Relaxed structures from a DFT study of Ru on Si's site at the 90° Shockley partial in Si (Fd-3m)

They can include metastable forms and reference structures, such as a clean host or a free molecule. Learned potentials proposed many of the starting structures, and made any amorphous part.

The defect in the dipole's cell (RuSi575, charge -1, net moment 1 μB), relaxed in r2SCAN:
576
Lattice="18.8433 -18.9121 -0.0004 21.0148 18.9121 -0.0003 0 0 15.3992" pbc="T T T"
Si 16.453 -12.989 0.041
Si 23.083 -12.985 0.045
Si 18.669 -12.199 0.037
Si 25.254 -12.148 0.041
Si 11.934 -9.839 0.027
Si 18.644 -9.837 -0.001
Si 7.472 -6.654 0.048
Si 9.704 -5.785 0.044
Si 31.812 -2.925 0.013
Si 30.736 3.413 0.044
Si 30.728 5.816 0.032
Si 32.954 6.677 0.038
Si 26.257 9.048 0.003
Si 28.493 9.859 0.029
Si 15.159 12.17 0.028
Si 21.749 12.21 0.033
Si 17.334 12.998 0.031
Si 23.965 12.997 0.044
Si 21.001 -16.149 0.094
Si 16.545 -15.35 0.077
Si 9.694 -3.369 0.066
Si 5.06 -2.747 0.103
Si 31.301 -0.663 0.143
Si 35.347 2.755 0.084
Si 8.643 2.899 0.128
Si 4.335 3.572 0.099
Si 17.231 15.35 0.072
Si 23.864 15.358 0.084
Si 19.406 16.161 0.086
Si 37.918 -0.394 0.17
Si 2.467 0.404 0.18
Si 35.65 0.394 0.21
Si 4.727 -0.391 0.253
Si 9.085 0.62 0.531
Si 11.357 0.629 1.425
Si 15.751 -0.394 1.696
Si 24.712 0.381 1.716
Si 13.152 -3.471 1.825
Si 19.913 -3.539 1.836
Si 15.454 -2.74 1.823
Si 22.151 -2.735 1.832
Si 22.439 -0.387 1.767
Si 18.017 0.393 1.762
Si 18.291 2.743 1.822
Si 24.991 2.731 1.837
Si 11.774 2.911 1.786
Si 20.529 3.546 1.837
Si 27.295 3.46 1.85
Si 13.989 3.597 1.806
Si 14.051 5.936 1.846
Si 15.292 -9.84 1.926
Si 21.966 -9.821 1.922
Si 28.516 -9.794 1.872
Si 17.525 -9.055 1.917
Si 24.166 -8.995 1.916
Si 30.719 -6.78 1.871
Si 17.563 -6.69 1.878
Si 24.221 -6.636 1.883
Si 32.892 -5.966 1.949
Si 13.086 -5.851 1.879
Si 19.797 -5.899 1.874
Si 26.436 -5.817 1.869
Si 26.624 -3.445 1.854
Si 28.836 -2.508 1.874
Ru 29.716 -0.299 1.902
Si 27.344 5.843 1.893
Si 20.634 5.906 1.872
Si 29.595 6.631 1.95
Si 16.258 6.702 1.868
Si 22.868 6.695 1.883
Si 9.683 6.802 1.864
Si 16.277 9.046 1.904
Si 22.898 9.059 1.918
Si 11.897 9.816 1.871
Si 25.131 9.842 1.931
Si 18.474 9.853 1.915
Si 17.687 -16.139 2.009
Si 19.886 -15.344 2.01
Si 13.079 -13.02 1.969
Si 19.789 -12.985 1.967
Si 15.309 -12.213 1.959
Si 21.989 -12.182 1.963
Si 10.813 -9.023 1.954
Si 10.827 -6.618 1.957
Si 6.315 -5.885 1.978
Si 32.813 -3.632 2.006
Si 6.24 -3.512 2.015
Si 34.953 -2.775 1.998
Si 8.462 -2.647 2.027
Si 31.925 2.665 1.99
Si 5.434 2.77 2.034
Si 34.162 3.516 1.995
Si 7.563 3.662 2.041
Si 7.505 5.994 1.97
Si 29.608 9.035 1.954
Si 18.433 12.208 1.952
Si 25.104 12.215 1.964
Si 20.632 13.001 1.962
Si 20.524 15.358 2.002
Si 22.721 16.151 2.015
Si 1.393 -0.4 2.097
Si 34.467 -0.45 2.091
Si 38.995 0.41 2.084
Si 32.126 0.289 2.192
Si 5.797 0.422 2.203
Si 8.08 -0.309 2.39
Si 12.377 -0.302 3.42
Si 27.975 0.208 3.472
Si 14.673 0.406 3.596
Si 29.629 -3.731 3.739
Si 25.432 -2.744 3.735
Si 12.027 -2.644 3.741
Si 19.096 -0.4 3.694
Si 25.701 -0.401 3.664
Si 21.356 0.404 3.7
Si 14.999 2.75 3.723
Si 17.223 3.537 3.749
Si 10.772 3.761 3.737
Si 18.637 -9.844 3.846
Si 25.226 -9.819 3.842
Si 14.166 -9.049 3.846
Si 20.852 -9.048 3.84
Si 27.42 -9.042 3.799
Si 14.199 -6.667 3.808
Si 20.889 -6.691 3.802
Si 27.425 -6.722 3.786
Si 29.634 -6.035 3.786
Si 16.455 -5.901 3.798
Si 23.102 -5.886 3.796
Si 16.559 -3.537 3.755
Si 23.214 -3.535 3.759
Si 18.823 -2.751 3.757
Si 28.379 2.584 3.763
Si 21.617 2.756 3.759
Si 23.881 3.538 3.762
Si 17.325 5.893 3.787
Si 23.975 5.902 3.803
Si 10.777 6.066 3.777
Si 12.997 6.743 3.776
Si 19.54 6.697 3.8
Si 26.23 6.668 3.818
Si 12.996 9.064 3.796
Si 19.569 9.056 3.835
Si 15.192 9.841 3.83
Si 21.785 9.848 3.847
Si 21 -16.151 3.943
Si 16.533 -15.358 3.924
Si 16.445 -12.996 3.889
Si 23.08 -12.989 3.893
Si 18.662 -12.205 3.885
Si 25.252 -12.154 3.888
Si 11.926 -9.851 3.876
Si 7.473 -6.655 3.897
Si 9.704 -5.786 3.894
Si 9.695 -3.369 3.915
Si 35.331 2.749 3.927
Si 30.692 3.372 3.893
Si 4.333 3.57 3.947
Si 30.705 5.788 3.883
Si 32.937 6.66 3.89
Si 26.256 9.05 3.852
Si 28.493 9.858 3.879
Si 15.153 12.177 3.867
Si 21.749 12.209 3.882
Si 17.328 13.005 3.878
Si 23.965 12.996 3.893
Si 17.22 15.359 3.922
Si 23.864 15.357 3.931
Si 19.398 16.163 3.926
Si 31.751 -2.884 3.969
Si 5.061 -2.747 3.952
Si 37.871 -0.398 3.982
Si 2.467 0.402 4.027
Si 35.572 0.379 4.006
Si 8.646 2.899 3.978
Si 4.727 -0.392 4.102
Si 31.062 -0.648 4.206
Si 9.089 0.62 4.381
Si 11.362 0.629 5.275
Si 28.887 -0.63 5.408
Si 15.751 -0.394 5.547
Si 22.405 -0.385 5.64
Si 18.017 0.392 5.614
Si 24.655 0.407 5.603
Si 11.775 2.912 5.636
Si 28.518 -9.792 5.721
Si 30.731 -6.779 5.716
Si 17.563 -6.691 5.728
Si 24.158 -6.7 5.728
Si 13.086 -5.853 5.728
Si 19.797 -5.9 5.723
Si 26.36 -5.932 5.709
Si 26.414 -3.599 5.678
Si 13.152 -3.472 5.675
Si 19.91 -3.54 5.688
Si 28.627 -2.93 5.668
Si 15.454 -2.74 5.674
Si 22.147 -2.737 5.682
Si 18.291 2.741 5.671
Si 24.968 2.749 5.695
Si 20.528 3.545 5.687
Si 27.271 3.465 5.691
Si 13.992 3.596 5.657
Si 27.336 5.849 5.74
Si 14.052 5.935 5.696
Si 20.633 5.905 5.721
Si 16.259 6.702 5.716
Si 22.868 6.695 5.732
Si 9.684 6.803 5.714
Si 16.277 9.048 5.749
Si 11.901 9.816 5.72
Si 13.08 -13.022 5.818
Si 19.778 -12.997 5.815
Si 15.308 -12.213 5.808
Si 21.976 -12.201 5.812
Si 15.292 -9.84 5.775
Si 21.942 -9.848 5.771
Si 17.524 -9.055 5.766
Si 10.811 -9.026 5.803
Si 24.137 -9.041 5.764
Si 10.827 -6.62 5.807
Si 32.909 -5.978 5.803
Si 6.316 -5.886 5.827
Si 31.924 2.661 5.84
Si 34.154 3.515 5.843
Si 7.505 5.996 5.819
Si 29.591 6.625 5.802
Si 29.607 9.031 5.804
Si 22.898 9.059 5.767
Si 25.13 9.844 5.78
Si 18.474 9.853 5.763
Si 18.432 12.209 5.797
Si 25.104 12.216 5.813
Si 20.631 13.003 5.809
Si 20.521 15.361 5.846
Si 17.678 -16.146 5.854
Si 19.877 -15.353 5.857
Si 32.848 -3.647 5.864
Si 6.242 -3.513 5.863
Si 34.971 -2.754 5.859
Si 8.464 -2.647 5.876
Si 1.374 -0.403 5.931
Si 38.963 0.401 5.907
Si 5.434 2.771 5.882
Si 7.564 3.663 5.889
Si 22.719 16.151 5.86
Si 34.519 -0.417 5.968
Si 5.8 0.423 6.049
Si 32.198 0.299 6.052
Si 8.082 -0.309 6.238
Si 12.38 -0.302 7.273
Si 27.998 0.309 7.408
Si 25.721 -0.4 7.508
Si 14.678 0.406 7.451
Si 27.42 -6.731 7.636
Si 29.641 -6.058 7.638
Si 16.456 -5.901 7.648
Si 23.098 -5.888 7.65
Si 29.641 -3.756 7.61
Si 16.558 -3.538 7.606
Si 23.202 -3.532 7.617
Si 18.822 -2.751 7.61
Si 25.423 -2.748 7.601
Si 12.028 -2.644 7.592
Si 19.086 -0.399 7.554
Si 21.338 0.407 7.57
Si 28.382 2.653 7.622
Si 15 2.751 7.576
Si 21.611 2.759 7.615
Si 17.226 3.534 7.6
Si 23.872 3.548 7.624
Si 10.771 3.761 7.587
Si 17.327 5.891 7.635
Si 10.777 6.066 7.627
Si 12.997 6.742 7.626
Si 12.998 9.063 7.646
Si 16.448 -12.991 7.737
Si 23.078 -12.992 7.743
Si 18.664 -12.204 7.734
Si 25.251 -12.158 7.739
Si 11.928 -9.849 7.726
Si 18.636 -9.843 7.697
Si 25.223 -9.825 7.693
Si 14.168 -9.048 7.696
Si 20.851 -9.049 7.691
Si 27.419 -9.049 7.651
Si 7.473 -6.654 7.747
Si 14.2 -6.666 7.658
Si 20.885 -6.691 7.655
Si 9.705 -5.785 7.744
Si 30.711 5.793 7.737
Si 23.971 5.91 7.658
Si 19.542 6.694 7.651
Si 26.227 6.671 7.67
Si 32.943 6.663 7.74
Si 19.57 9.054 7.683
Si 26.254 9.053 7.703
Si 15.197 9.832 7.68
Si 21.786 9.847 7.696
Si 28.493 9.858 7.729
Si 15.164 12.165 7.718
Si 21.75 12.208 7.728
Si 17.335 13.003 7.728
Si 23.966 12.995 7.742
Si 20.998 -16.152 7.789
Si 16.539 -15.352 7.772
Si 9.695 -3.369 7.766
Si 31.767 -2.885 7.796
Si 5.061 -2.747 7.798
Si 37.902 -0.395 7.842
Si 35.339 2.757 7.776
Si 8.644 2.899 7.827
Si 30.716 3.377 7.75
Si 4.332 3.567 7.795
Si 17.236 15.357 7.771
Si 23.865 15.357 7.778
Si 19.411 16.162 7.779
Si 4.724 -0.392 7.943
Si 2.462 0.401 7.863
Si 35.628 0.394 7.871
Si 31.293 -0.604 8.13
Si 9.086 0.62 8.231
Si 11.358 0.63 9.124
Si 29.077 -0.623 9.213
Si 15.756 -0.395 9.405
Si 26.437 -3.585 9.533
Si 13.154 -3.471 9.526
Si 19.908 -3.539 9.542
Si 28.653 -2.907 9.518
Si 15.458 -2.74 9.527
Si 22.144 -2.735 9.542
Si 22.42 -0.386 9.493
Si 18.024 0.392 9.479
Si 24.679 0.403 9.461
Si 18.292 2.743 9.527
Si 24.975 2.749 9.544
Si 11.773 2.913 9.486
Si 20.53 3.545 9.546
Si 13.989 3.599 9.508
Si 14.049 5.939 9.549
Si 15.294 -9.836 9.625
Si 21.947 -9.843 9.621
Si 28.518 -9.796 9.573
Si 17.526 -9.053 9.618
Si 24.143 -9.036 9.614
Si 30.735 -6.788 9.573
Si 17.563 -6.689 9.58
Si 24.167 -6.692 9.579
Si 32.915 -5.985 9.647
Si 13.088 -5.851 9.579
Si 19.796 -5.899 9.577
Si 26.373 -5.923 9.561
Si 27.274 3.484 9.555
Si 20.634 5.905 9.576
Si 27.337 5.862 9.595
Si 16.26 6.696 9.564
Si 22.868 6.695 9.59
Si 9.683 6.8 9.565
Si 16.282 9.037 9.597
Si 22.897 9.06 9.621
Si 11.903 9.809 9.573
Si 25.131 9.84 9.635
Si 18.477 9.85 9.611
Si 18.439 12.205 9.645
Si 17.686 -16.141 9.703
Si 19.884 -15.349 9.706
Si 13.088 -13.015 9.669
Si 19.783 -12.993 9.665
Si 15.315 -12.208 9.658
Si 21.98 -12.197 9.662
Si 10.814 -9.022 9.653
Si 10.828 -6.617 9.657
Si 6.314 -5.885 9.677
Si 32.856 -3.653 9.701
Si 6.239 -3.512 9.713
Si 34.984 -2.759 9.705
Si 8.461 -2.646 9.726
Si 31.953 2.659 9.701
Si 5.431 2.77 9.732
Si 34.173 3.524 9.695
Si 7.561 3.661 9.739
Si 7.504 5.993 9.67
Si 29.595 6.632 9.653
Si 29.609 9.036 9.654
Si 25.103 12.214 9.664
Si 20.637 13.001 9.658
Si 20.534 15.358 9.695
Si 22.729 16.151 9.709
Si 1.397 -0.4 9.781
Si 34.609 -0.411 9.842
Si 39.003 0.409 9.756
Si 5.79 0.421 9.898
Si 32.328 0.311 9.986
Si 8.075 -0.309 10.087
Si 12.374 -0.302 11.12
Si 28.097 0.306 11.231
Si 25.794 -0.393 11.35
Si 14.669 0.407 11.297
Si 12.025 -2.644 11.441
Si 19.114 -0.399 11.415
Si 21.384 0.401 11.441
Si 14.998 2.751 11.424
Si 10.77 3.762 11.438
Si 18.642 -9.837 11.547
Si 25.226 -9.821 11.544
Si 14.171 -9.043 11.547
Si 20.857 -9.044 11.542
Si 27.422 -9.043 11.501
Si 14.203 -6.663 11.509
Si 20.893 -6.685 11.506
Si 27.428 -6.724 11.491
Si 29.646 -6.045 11.49
Si 16.46 -5.898 11.501
Si 23.108 -5.88 11.501
Si 29.656 -3.741 11.468
Si 16.564 -3.535 11.46
Si 23.221 -3.523 11.469
Si 18.83 -2.749 11.468
Si 25.445 -2.735 11.457
Si 28.406 2.655 11.467
Si 21.624 2.755 11.47
Si 17.222 3.538 11.452
Si 23.888 3.536 11.484
Si 17.324 5.895 11.489
Si 23.978 5.901 11.513
Si 10.776 6.067 11.479
Si 12.994 6.749 11.481
Si 19.54 6.697 11.502
Si 26.234 6.661 11.533
Si 12.995 9.071 11.506
Si 19.569 9.056 11.535
Si 15.201 9.821 11.524
Si 21.785 9.85 11.548
Si 20.998 -16.151 11.642
Si 16.553 -15.344 11.623
Si 16.457 -12.984 11.588
Si 23.079 -12.99 11.594
Si 18.672 -12.198 11.585
Si 25.252 -12.155 11.589
Si 11.932 -9.844 11.577
Si 7.472 -6.653 11.597
Si 9.704 -5.785 11.593
Si 9.693 -3.368 11.615
Si 31.792 -2.893 11.635
Si 35.359 2.764 11.628
Si 30.732 3.389 11.598
Si 4.332 3.569 11.647
Si 30.72 5.802 11.586
Si 32.95 6.67 11.59
Si 26.257 9.047 11.559
Si 28.492 9.86 11.579
Si 15.174 12.148 11.557
Si 21.749 12.211 11.582
Si 17.342 12.996 11.575
Si 23.965 12.997 11.593
Si 17.25 15.348 11.614
Si 23.864 15.359 11.632
Si 19.423 16.16 11.625
Si 5.06 -2.746 11.651
Si 37.958 -0.392 11.692
Si 2.46 0.402 11.724
Si 35.715 0.409 11.723
Si 8.643 2.9 11.678
Si 4.723 -0.391 11.8
Si 31.344 -0.612 11.985
Si 9.083 0.621 12.08
Si 11.355 0.629 12.974
Si 29.139 -0.584 13.111
Si 15.748 -0.394 13.247
Si 18.012 0.394 13.316
Si 11.773 2.911 13.336
Si 28.518 -9.786 13.427
Si 30.725 -6.754 13.442
Si 17.572 -6.684 13.431
Si 24.178 -6.682 13.431
Si 13.086 -5.851 13.428
Si 19.808 -5.893 13.429
Si 26.383 -5.905 13.413
Si 26.462 -3.565 13.392
Si 13.151 -3.47 13.374
Si 19.929 -3.533 13.396
Si 28.68 -2.873 13.378
Si 15.453 -2.739 13.374
Si 22.175 -2.73 13.401
Si 22.502 -0.387 13.36
Si 24.808 0.381 13.353
Si 18.29 2.744 13.373
Si 25.005 2.735 13.403
Si 27.307 3.439 13.428
Si 20.528 3.547 13.392
Si 13.988 3.597 13.356
Si 14.05 5.936 13.397
Si 20.633 5.907 13.423
Si 16.258 6.703 13.418
Si 22.867 6.696 13.437
Si 9.683 6.808 13.416
Si 11.896 9.835 13.431
Si 13.098 -13.005 13.518
Si 19.784 -12.991 13.517
Si 15.323 -12.201 13.508
Si 21.982 -12.194 13.513
Si 15.301 -9.83 13.476
Si 21.952 -9.838 13.472
Si 10.814 -9.021 13.503
Si 17.533 -9.047 13.468
Si 24.148 -9.027 13.465
Si 10.827 -6.617 13.506
Si 32.928 -6.014 13.483
Si 6.314 -5.884 13.527
Si 32.888 -3.698 13.516
Si 34.998 -2.769 13.542
Si 31.969 2.68 13.547
Si 34.185 3.536 13.544
Si 27.353 5.833 13.455
Si 7.505 5.998 13.522
Si 29.598 6.635 13.502
Si 16.278 9.047 13.454
Si 29.608 9.038 13.503
Si 22.898 9.06 13.469
Si 25.13 9.844 13.483
Si 18.475 9.851 13.464
Si 18.436 12.206 13.5
Si 25.103 12.216 13.514
Si 20.633 13.003 13.512
Si 17.687 -16.141 13.559
Si 19.885 -15.348 13.56
Si 6.24 -3.512 13.564
Si 8.462 -2.646 13.576
Si 1.393 -0.399 13.648
Si 38.995 0.408 13.634
Si 5.433 2.772 13.583
Si 7.562 3.665 13.591
Si 20.526 15.36 13.552
Si 22.723 16.152 13.565
Si 34.677 -0.414 13.659
Si 32.438 0.349 13.772
Si 5.794 0.423 13.751
Si 8.077 -0.309 13.938
Si 12.374 -0.302 14.97
Si 14.671 0.406 15.146
Si 19.097 -0.399 15.243
Si 27.432 -6.702 15.348
Si 16.458 -5.898 15.348
Si 16.56 -3.535 15.304
Si 23.254 -3.519 15.327
Si 18.824 -2.749 15.308
Si 25.49 -2.727 15.336
Si 12.025 -2.644 15.291
Si 25.97 -0.412 15.254
Si 21.357 0.404 15.253
Si 14.998 2.75 15.273
Si 21.621 2.756 15.311
Si 17.222 3.538 15.3
Si 23.886 3.538 15.322
Si 10.77 3.76 15.286
Si 17.324 5.895 15.338
Si 10.777 6.066 15.327
Si 12.995 6.744 15.326
Si 12.996 9.065 15.348
Si 25.231 -9.811 15.396
Si 14.172 -9.041 15.396
Si 20.86 -9.04 15.393
Si 27.424 -9.027 15.355
Si 14.202 -6.662 15.357
Si 20.904 -6.682 15.358
Si 29.632 -5.981 15.36
Si 23.122 -5.872 15.356
Si 29.632 -3.66 15.375
Si 28.417 0.19 15.356
Si 28.458 2.604 15.355
Si 23.977 5.902 15.356
Si 19.539 6.698 15.351
Si 26.233 6.664 15.372
Si 19.569 9.057 15.386
Si 15.194 9.836 15.385
Si 21.785 9.849 15.397
